Calculated properties

HISS run on ordered Cd0.375Hg0.625Te [No. 8] finished: calculated widest gap near the Fermi level = 0.745 eV, calculated gap between filled and empty levels = 0.745 eV
LDA run on LaSc3Al8 [No. 156] finished: density of states within about 0.4 eV of the Fermi level = 0.591 states/eV per atom
GGA-PBEsol run on Co4Ni2Cu [P3m1], Ag substituting for Ni (site 3 of 4), 25% Ag finished: density of states within about 0.4 eV of the Fermi level = 0.963 states/eV per atom, spin polarisation near the Fermi level = -57.94 %, net spin moment of the cell = 14.66 μB, largest spin moment on one atom = 1.739 μB
GGA-PBEsol run on Au3Cu [Pm-3m], Fe substituting for Cu, 1 in 8 finished: density of states within about 0.4 eV of the Fermi level = 0.398 states/eV per atom, spin polarisation near the Fermi level = -25.20 %, net spin moment of the cell = 3.143 μB, largest spin moment on one atom = 3.143 μB
r²SCAN run on rock salt indium nitride [No. 225], Pd-on-In substitution (PdIn), 12.5% Pd doping (remark: doubtful: a missing or small moment may come from starting with too little spin, or none) finished: calculated gap between filled and empty levels = 0.000 eV
GGA-PBEsol run on samarium oxyfluoride [No. 62], (001)-oriented surface, t_film = 3.4 Å finished: largest spin moment on one atom = 4.909 μB
HSE12s run on SrZn2 [P63/mmc], (10-10) surface, 5.0 Å film finished: calculated band gap = 0.0 eV
PET-OMAD-S (machine-learned potential) run on ordered Nb0.5Ta1.5C [No. 12] finished: formation energy = -0.6 eV per atom
GGA-PBEsol run on CaRhP [No. 109] finished: bulk modulus = 110 GPa
GGA-PBEsol run on TaVB4 [No. 191], (11-20)-oriented surface, t_film = 9.1 Å finished: surface energy = 3.1 J/m²
HSEsol run on CaPdIn [No. 157], Pt-on-Pd substitution (PtPd) (next to 3 Ca and 6 In), 1 in every 9 substituted finished: density of states within about 0.4 eV of the Fermi level = 0.398 states/eV per atom
optB88-vdW run on Cu3AsS4 [Pmn21], B substituting for As, 1 in 4 (remark: doubtful: it includes the strain energy of another functional's geometry) finished: substitution energy = -1.1 eV
HISS run on ScZrRuIn [No. 99], (110)-oriented surface, t_film = 6.8 Å (remark: doubtful: it includes the strain energy of another functional's geometry) finished: surface energy = 1.8 J/m²
vdW-DF2 run on Au4Cu4Sn [No. 87], (001)-oriented surface, t_film = 6.5 Å finished: work function = 5.0 eV
r²SCAN run on GaAlBi2 [I-42d], (110) surface, 4.5 Å film finished: electron affinity = 3.6 eV
r²SCAN run on Ag2CuSiS4 [No. 82], neutral antisite Cu on the Si sublattice (CuSi), calculated in a cell of 32 atoms finished: mean outward shift of the defect site's first shell of neighbours = 0.068 Å, largest shift of a host atom = 0.140 Å